Computed values

Mn₆Bi₃SeS₂ (C2/m)
functional: HSE
magnetic moment: 2.3 μB per atom

K₃Sc₃Se₂STe₃ (Cm), +0.8% uniaxial strain along [100]
functional: GGA-PBEsol
remark: doubtful
static dielectric constant: 16

ScPd₂ZnGa₂ (P-3m1)
functional: PET-OMat-S (machine-learned potential)
lowest optical phonon at the zone centre (negative if imaginary): 44.19 cm⁻¹

NbRu₂Pt (P4/mmm), +2.25% shear strain between [100] and [001]
functional: PET-OMat-S (machine-learned potential)
energy relative to the unstrained cell: 4.705 meV/atom
shear stress: 4.417 GPa

Sr₂AgO₄ (I4/mmm)
functional: HSE
bulk modulus: 114 GPa

ordered Ta₀.₂₅Nb₀.₇₅As₀.₂₅P₀.₇₅ (Cm)
functional: PET-OMat-S (machine-learned potential)
formation energy: -0.9 eV per atom

KLi₅F₆ (C2/m)
functional: LDA
remark: doubtful: it includes the strain energy of another functional's geometry
formation energy: -3.0 eV per atom

La₂GaCoO₆ (R-3)
functional: LDA
calculated band gap: 0.5 eV

RuAgZn₂ (P4/mmm), on the lattice of RuCuZn2
functional: MACE-MPA-0 (machine-learned potential)
remark: without LO-TO splitting
highest zone-center phonon: 276 cm⁻¹

SrMg₂O₃ (Immm)
functional: evGW0@PBEsol
calculated band gap: 5.5 eV

ZnGa₂SiO₆ (P-3m1), on the lattice of ZnGa2GeO6
functional: HSE06+D3(BJ)
calculated band gap: 2.0 eV

Ti₃WAl₂ (P4/mmm)
functional: HSE
formation energy: -0.3 eV per atom

V₂Co₃ (I4/mmm)
functional: PBEsol+SOC
density of states within about 0.2 eV of the Fermi level: 1.018 states/eV per atom
largest spin moment on one atom: 1.153 μB
largest orbital moment on one atom, in size: 0.051 μB

MoZn₅ (Cmmm)
functional: HSE
lowest optical phonon at the zone centre (negative if imaginary): 111.9 cm⁻¹

ordered Ta₀.₅Nb₀.₅Pt₅ (C2/m)
functional: r²SCAN
volume: 16 Å³ per atom

La₂ScSi₂ (Immm)
functional: HSE
lowest optical phonon at the zone centre (negative if imaginary): 92.66 cm⁻¹

La2SbO2 (I4/mmm)
functional: PBEsol+SOC
density of states within about 0.2 eV of the Fermi level: 0.175 states/eV per atom

silver tetrathiophosphate (Ag₃PS₄) (Pmn2₁)
functional: PET-MAD-S 1.6 (machine-learned potential)
formation energy: -0.3 eV per atom

ZrNb₂C₂ (R-3m)
functional: GGA-PBEsol
bulk modulus: 232 GPa

Sc₂ZrIn (P4/mmm), -1% biaxial strain in the (001) plane
functional: r²SCAN+D3(BJ)-ATM
volume: 23 Å³ per atom

W3VC4 (Amm2)
functional: r²SCAN+SOC
density of states within about 0.2 eV of the Fermi level: 0.437 states/eV per atom

YWN₃ (Ama2)
functional: PET-OMAD-S (machine-learned potential)
formation energy: -1.1 eV per atom

Hf₃MoSSe₅Te₂ (Pm)
functional: r²SCAN+rVV10
density of states within about 0.4 eV of the Fermi level: 0.394 states/eV per atom
energy of mixing from Mo4SSe5Te2 and Hf4SSe5Te2 in the Pm structure: 34.99 meV/atom

Sr2Sn4Te5S (C2/m)
functional: LDA
formation energy: -0.8 eV per atom

TiNb₃Mo₂C₃ (P3m1)
functional: MACE-MPA-0 (machine-learned potential)
elastic constant C44: 48.51 GPa
Poisson's ratio (Hill average): 0.354
longitudinal speed of sound in a polycrystal: 6.573 km/s
transverse speed of sound in a polycrystal: 3.126 km/s
elastic Debye temperature: 443.4 K

YScW₁₀ (C2/m)
functional: r²SCAN+SOC
formation energy: 0.3 eV per atom

B₂NP (P-4m2), +1.5% biaxial strain in the (110) plane
functional: PBEsol on HSE06 bands + SOC
remark: doubtful: the k-mesh, or the interpolation on it, may be too coarse
electron mobility at 300 K (mean over directions): 226.0 cm²/(V s)
electron mobility at 300 K (in the strained plane, on average): 306.1 cm²/(V s)
electron mobility at 300 K (normal to the strained plane): 65.78 cm²/(V s)
hole mobility at 300 K (mean over directions): 305.6 cm²/(V s)
hole mobility at 300 K (in the strained plane, on average): 326.1 cm²/(V s)
hole mobility at 300 K (normal to the strained plane): 264.8 cm²/(V s)

TaIrAu (Imm2)
functional: GGA-PBEsol
lowest optical phonon at the zone centre (negative if imaginary): 98.19 cm⁻¹

ordered Mg₀.₄Hg₀.₆S₀.₈Se₀.₂ (R3m)
functional: HSE
formation energy: -0.8 eV per atom

Sc₂ZnAl (P4/mmm), +2% biaxial strain in the (110) plane
functional: HSE
calculated band gap: 0.0 eV

La4Co3IrGe4 (I-42m)
functional: PET-OMat-S (machine-learned potential)
formation energy: -0.6 eV per atom

MgTiZr₂C (P4/mmm)
functional: GGA-PBEsol
bulk modulus: 130 GPa